Computed values

With r2SCAN+rVV10, we obtain for AgBI4 (Cc) (anion: I) a ΔE_rxn for hydrolytic decomposition yielding HI of -0.91 eV per H₂O.
Calculations on monoclinic GaI₂Br (P2₁/c, #14) (anion: I) with r2SCAN+D4 yield a ΔE_rxn for hydrolytic decomposition yielding HI of 0.08 eV per H₂O.